Computed values

* orthorhombic C2 Cr2 V1(130) surface (#63): r2SCAN+rVV10 surface energy per unit area 2.37 J m⁻²
* monoclinic As3 Sr2 Zn2(010) surface (#12), atoms: as cut: r2SCAN+rVV10 semi-local DFT ionization potential (IP) 3.75 eV, electron affinity E_ea calculated with a semilocal XC functional 3.40 eV
* Hf2Cu2In (P42/mnm): r2SCAN+rVV10 degree of elongation of the equilibrium particle shape 1.01, particle flatness (Wulff model) 1, fractional area of the dominant set of symmetry-equivalent faces on the Wulff polyhedron 32 %, Wulff-shape surface energy Σγ_hkl A_hkl/ΣA_hkl 2.138 J m⁻², energy of formation of a 5 nm nanocrystal -0.013 eV atom⁻¹, sphericity of the Wulff shape 0.97
* tetragonal Ag2 Cd1 Ge1 Se4 (#82), neutral V_Se center, Se-rich: r2SCAN+rVV10 ΔE_f 1.88 eV
* MgB2C2 (Pnnm): r²SCAN heat of formation -0.22 eV atom⁻¹
* orthorhombic Ir1 Ni1 Np1 (#74): r²SCAN V/N 16.6 A^3/atom
* rhombohedral Li3 Mn1 N3 Sr1 (#148): r²SCAN heat of formation -0.76 eV atom⁻¹
* Cu2CdGeS4 (Pc): HSE06 calculated bandgap energy 1.70 eV [expt.: Cu2CdGeS4 (orthorhombic, Pmn21): band gap = 2.05 eV]
* YTiGe (I4/mmm): r2SCAN+rVV10 compression modulus 92 GPa
* rhombohedral Bi8 S3 (#166): r2SCAN+rVV10 G 19 GPa, modulus of elasticity 48 GPa
* orthorhombic Ge2 K2 O6 Zn1 (#20): r²SCAN V/N 15.4 A^3/atom
* tetragonal Co14 Pt1 (#136): r²SCAN D_calc 9.95 g cm⁻³, formation energy with respect to competing phases 106 meV/atom, energy of cohesion 4.72 eV atom⁻¹, DOS at the Fermi level 0.98 per eV per atom
* monoclinic Fe1 Ni2 Se4 (#12): r²SCAN magnetization M 0.25 Bohr magnetons per atom
* tetragonal Na2 O3 Zn2 (#96): r²SCAN ε_STH − ε_VBM 0.63 eV, E_ST (hole) 0.199 eV
* hexagonal Sc3 Tl1 (#194): r²SCAN V/N 23.1 A^3/atom
* Nb5Ga3 (I4/mcm), neutral Nb vacancy: r²SCAN total magnetic moment change ΔM upon vacancy formation 0.00 Bohr magnetons